Calculated properties

- Nb3CN2 in P-6m2, neutral Nb vacancy (site 3 of 3), 48-atom cell, from the pure elements: r2SCAN formation energy E_f 4.10 eV
- Y3Au2Al in P4/mmm, tetragonal, neutral B_i, 24-atom supercell, elemental reference states: r²SCAN+SOC (remark: doubtful: it includes the strain energy of another functional's geometry) formation energy E_f 0.75 eV
- Ti4InGeC2 in P-6m2, hexagonal, neutral V_In, 32-atom supercell, elemental reference states: SevenNet-l3i5 (machine-learned potential) formation energy E_f 1.71 eV
- TiSnTaS6 in Cm, monoclinic, neutral V_S (next to 2 Sn and 1 Ti), 27-atom supercell, elemental reference states: r²SCAN+D3(BJ) formation energy E_f 1.64 eV
- RhCo8 in I4/mmm, tetragonal, neutral V_Co (next to 11 Co and 1 Rh), Rh-rich case, periodic cell with 27 atoms: MACE-MPA-0 (machine-learned potential) formation energy E_f 1.82 eV
- Ta5W3 in P4/mmm, tetragonal, neutral W_Ta (site 1 of 3), Ta-rich case, periodic cell with 32 atoms: r²SCAN+rVV10 formation energy E_f 0.26 eV
- YbRhIn5 in P4/mmm, tetragonal, neutral V_Rh, 28-atom supercell, elemental reference states: r2SCAN formation energy E_f 1.87 eV
- CsKPdH4 in I-4m2, neutral H interstitial, 56-atom cell, from the pure elements: HSE06 formation energy E_f 0.94 eV
- Zr2CrIr2CuAl2 in P-4m2, neutral Ir vacancy (site 2 of 2), 32-atom cell, from the pure elements: PBEsol formation energy E_f 2.56 eV
- BaIrGa6 in P4/mmm, tetragonal, neutral Ga_Ir, 32-atom supercell, elemental reference states: PET-MAD-S 1.6 (machine-learned potential) formation energy E_f 1.08 eV
- NaSO2Br in P21/m, monoclinic, neutral S_Br, 30-atom supercell, elemental reference states: r2SCAN (remark: doubtful: it includes the strain energy of another functional's geometry) formation energy E_f 1.79 eV
- RuRhAl2 in Fm-3m, cubic, neutral V_Ru, 32-atom supercell, elemental reference states: AM05 (remark: doubtful: it includes the strain energy of another functional's geometry) formation energy E_f 1.60 eV